First-principles data

AgCuAl2S4 [I-42m], (100) surface, 13.3 Å film by r2SCAN+D3(BJ)-ATM → ionization potential 6.05 eV
orthorhombic strontium cadmium arsenide Sr2CdAs2 [Cmc2_1, No. 36], (100) face, 6.6 Å thick film by LDA → ionization potential 3.71 eV